Simulation summary

| crystal | space group | case | method | result |
|---|---|---|---|---|
| Zr6FeAs2 | P-62m, #189 | phosphorus substitutional on arsenic, site fraction 1/6 | MS1 | density of states within about 0.4 eV of the Fermi level 0.884 states/eV per atom |
| Fe5Co3B4 | Cm | Zn substituting for Fe (site 4 of 5), 1 in 15 | DFT-HSE06 | density of states within about 0.4 eV of the Fermi level 0.276 states/eV per atom; spin polarisation near the Fermi level -13.98 %; net spin moment of the cell 50.88 μB; largest spin moment on one atom 3.109 μB |
| ZrTi2VN4 | F222 | neutral N vacancy (next to 3 Ti, 1 V and 2 Zr), 32-atom cell | DFT-HSE06 | density of states within about 0.4 eV of the Fermi level 0.166 states/eV per atom; spin polarisation near the Fermi level 8.64 %; net spin moment of the cell 2.251 μB; largest spin moment on one atom 2.050 μB |
| Ni3Au3Te8 | R-3m, #166 | gallium substitutional on gold (4-fold site), site fraction 1/6 | DFT-PBEsol | density of states within about 0.4 eV of the Fermi level 0.606 states/eV per atom |
| Ta3W | P4/mmm, #123 | neutral nitrogen interstitial, supercell size: 32 atoms | r²SCAN+SOC | density of states within about 0.4 eV of the Fermi level 0.952 states/eV per atom |
| Ra2HgAs2 | P4/mbm | Se substituting for As, 1 in 12 | DFT-PBEsol | density of states within about 0.4 eV of the Fermi level 0.345 states/eV per atom |
| cubic BaMoO3 | - | selenium substitutional on molybdenum, site fraction 1/8 | rev-vdW-DF2 | density of states within about 0.4 eV of the Fermi level 0.386 states/eV per atom |
| ordered Sn0.0625Ge0.9375 | P-42m, #111 | indium substitutional on germanium (site 1 of 6), 6.67% In doping | DFT-r2SCAN | density of states within about 0.4 eV of the Fermi level 0.146 states/eV per atom |
| ScNi4As2 | P4_2/mnm, #136 | - | DFT-HSE06 | density of states within about 0.4 eV of the Fermi level 0.486 states/eV per atom |
| Rh2Pd | P-3m1, #164 | - | DFT (LDA) | density of states within about 0.4 eV of the Fermi level 1.603 states/eV per atom |
| La8Ag2Al | C2/m, #12 | - | HISS | density of states within about 0.4 eV of the Fermi level 0.778 states/eV per atom |
| Sc6SiS5 | C2/m, #12 | indium substitutional on silicon, site fraction 1/4 | DFT (LDA) | density of states within about 0.4 eV of the Fermi level 0.455 states/eV per atom |